Computed values

With LC-ωPBE-D3(BJ)/SMD//B3LYP-D4, we obtain for the aqueous cleavage of the Si-P bond of SiH2(OH)-PH2 (a cluster model of phosphorus-doped silicon) by OH⁻ (with 3 extra explicit water molecules and 1 M etchant, via an associative route) (remark: this method missed its lab check; the change with temperature is unreliable) a log10 of the reaction rate per bond in 1/s from the Eyring equation at 80 °C with 1 M etchant of 3.9.

With r2SCAN-D4/SMD//B3LYP-D4, we obtain for the reaction of the HF₂⁻ anion with Si(OH)₃–OSi(OH)₃ (model compound for SiO₂) that cleaves the Si–O linkage in water (with 2 extra explicit water molecules and 1 M etchant, via an associative route) (remark: this method missed its lab check; the change with temperature is unreliable) a log10 of the reaction rate per bond in 1/s from the Eyring equation at 80 °C with 1 M etchant of 5.8.

With ωB97M-V/C-PCM//B3LYP-D4, we obtain for Cl⁻-mediated splitting of Ge(OH)₃-OGe(OH)₃ (GeO₂ model cluster) at its Ge–O bond under aqueous conditions (with 3 extra explicit water molecules and 1 M etchant, via an associative route) (remark: this method missed its lab check; the change with temperature is unreliable) a log10 of the reaction rate per bond in 1/s from the Eyring equation at 80 °C with 1 M etchant of 0.5.

Calculations on the aqueous cleavage of the Ge-Si bond of GeH2(SiH3)-SiH3 (a cluster model of SiGe) by OH⁻ (3 further explicit waters, etchant at 1 mol/L, direct path with no adduct) with PBE0-D3(BJ)/SMD//B3LYP-D4 (remark: this method missed its lab check; the change with temperature is unreliable; ωB97M-V's barriers for Ge and SiGe are far above those from measured etch rates) yield a log10 of the reaction rate per bond in 1/s from the Eyring equation at 80 °C with 1 M etchant of -7.0.

Calculations on the aqueous cleavage of the Ta-O bond of TaO(OH)2-OTaO(OH)2 (a cluster model of Ta2O5) by H2PO4⁻ (3 further explicit waters, etchant at 1 mol/L, a path on which the metal first binds the new group) with ωB97M-V/C-PCM//B3LYP-D4 (remark: this method missed its lab check; the change with temperature is unreliable; rough, as its top isn't a saddle; the metal has fewer neighbors than in many solids, so may react far more easily than its film; the metal may hold too few waters; ωB97M-V's barriers on metals are below measured ones; forms with a further bridge, which can be much lower, were left out) yield a log10 of the reaction rate per bond in 1/s from the Eyring equation at 80 °C with 1 M etchant of -1.2 and a log10 of the reaction rate per bond in 1/s from the Eyring equation at 160 °C with 1 M etchant of 1.3.

With LC-ωPBE-D3(BJ)/SMD//B3LYP-D4, we obtain for the aqueous cleavage of the In-N bond of In(OH)2(H2O)-NHIn(OH)2(H2O) (a cluster model of InN) by acid hydrolysis with H3O⁺ (3 further explicit waters, etchant at 1 mol/L, hydrolysis) (remark: this method missed its lab check; the change with temperature is unreliable; the metal has fewer neighbors than in many solids, so may react far more easily than its film; the metal may hold too few waters; ωB97M-V's barriers on metals are below measured ones; forms with a further bridge, which can be much lower, were left out) a log10 of the reaction rate per bond in 1/s from the Eyring equation at 80 °C with 1 M etchant of 1.1 and a log10 of the reaction rate per bond in 1/s from the Eyring equation at 160 °C with 1 M etchant of 3.2.

Calculations on the aqueous cleavage of the Si-Br bond of SiH3-Br by HF2⁻ (3 further explicit waters, etchant at 1 mol/L, associative path) with ωB97M-V/C-PCM//B3LYP-D4 (remark: this method missed its lab check; the change with temperature is unreliable; rough, as its top isn't a saddle) yield a log10 of the reaction rate per bond in 1/s from the Eyring equation at 80 °C with 1 M etchant of 7.1.

Calculations on the aqueous cleavage of the B-O bond of [B(OH)3-OSiH3]⁻ (a cluster model of borosilicate glass) by water (3 further explicit waters, in pure water, dissociative path) with DLPNO-CCSD(T)/CBS//B3LYP-D4 plus ωB97M-V/SMD solvation (remark: this method missed its lab check; the change with temperature is unreliable) yield a log10 of the pseudo-first-order Eyring rate constant per bond in s⁻¹ at 80 °C in pure water of 4.9 and a log10 of the pseudo-first-order Eyring rate constant per bond in s⁻¹ at 160 °C in pure water of 4.9.